{"compound": "(001)-oriented HfTiSi surface", "space_group": "Cmcm, orthorhombic", "system": "10.7 Å slab", "method": "DFT (PBE)", "calculated bandgap energy [eV]": 0.0}
{"compound": "Al5GaNP2As3", "space_group": "Cm, monoclinic", "method": "GFN1-xTB (tight binding)", "V/N [Å3/atom]": 20}